titanium nitride Ti5N6 [No. 12] / r²SCAN / volumetric mass density 4.86 g/cm³ / E_hull (compound itself excluded from the hull) 16 meV/atom / E_coh per atom 6.53 eV/atom / DOS(E_F) 0.29 per eV per atom
Mg9Ni6Ga4O21 [P1] / HSE06 (on a learned potential's structures, which DFT didn't relax again where its forces were small, with any size correction from that potential's own relaxations, and in HSE06's lattice) / lowest barrier to long-range interstitial Cu migration with the HSE06 hybrid functional 2.20 eV
intermetallic Li2PdAl [No. 131] / r²SCAN / computed VBM–CBM gap 0.00 eV
CuMg(OH)3 [P212121], (100) surface / r2SCAN+U+rVV10 / surface energy σ 0.56 J/m2